Within HSE06, strontium stannate [Imma] (+1.2% strain applied along the [010] axis) is found to have a CBM effective mass of 0.31 m_e.